Simulation summary

| formula | case | theory | remark | result |
|---|---|---|---|---|
| HCOOH/α-cristobalite SiO<sub>2</sub>(101) with 4.9 Si–CH<sub>3</sub> nm⁻² | molecular adsorption, coverage 0.61 nm⁻² | RPBE-D3//r2SCAN+rVV10 | not checked against measurements | adsorption energy (negative if bound) -0.44 eV |
| MeOH adsorbed on hydroxylated monoclinic HfO2(-111), with 2.3 terminal OH, 2.3 bridging OH and 2.3 H2O per nm² | coverage 0.76 per nm², intact | HSE06-D3//r2SCAN+rVV10 | not checked against measurements | adsorption energy (negative if bound) -1.12 eV |
| WCl5 adsorbed on Si(100)-(2×1), with one H on each dimer atom | coverage 0.85 per nm², intact | RPBE-D3//r2SCAN+rVV10 | not checked against measurements | adsorption energy (negative if bound) -0.77 eV |
| Ru(EtCp)(dmpd) adsorbed on Ru(10-15) precovered with 11.8 H per nm² | 1.69 nm² cell, dmpd: 2,4-dimethylpentadienyl | RPBE//rev-vdW-DF2 | the same calculation in rev-vdW-DF2 missed its lab check on clean surfaces | adsorption energy E<sub>ads</sub> (negative = bound) 0.14 eV; adsorption energy relative to that on the clean surface (positive = destabilized) 1.68 eV |
| AlMe2Cl adsorbed on bare amorphous Al2O3 | coverage 0.90 per nm², intact | r2SCAN+rVV10 | not checked against measurements; one small patch, and a learned potential made the glass; counts from the monomer, though the vapour can be largely dimers; at best metastable, as a reacted form is lower in r2SCAN+rVV10 | adsorption energy (negative if bound) -2.85 eV |
| MoCl4 adsorbed on Mo(110) precovered with 10.7 O per nm² | 1.12 nm² cell | rev-vdW-DF2 | this method missed its lab check on clean surfaces; it may split as it lands; a ligand has nearly left the adsorbed molecule; the layer has a lower arrangement that the search missed | adsorption energy E<sub>ads</sub> (negative = bound) -2.91 eV |